DFT results

r2SCAN meta-GGA gives Co5SiB2 (I4/mcm) (remark: the magnetic order is undecided) a magnetization M of 0.68 Bohr magnetons per atom.